a single Al adatom on Al(111) at +3% biaxial strain was studied in r²SCAN+rVV10, where its closest Al separation at the energetically most favourable adsorption site equals 2.63 Å, its adsorption height at the most stable site, measured from the clean surface's topmost atom equals 1.93 Å, its Bader charge at the preferred adsorption site equals 0.20 e, its adatom spin moment magnitude (Hirshfeld) at the preferred adsorption site equals 0.00 Bohr magnetons and its E(hcp) − E(fcc) equals -0.052 eV.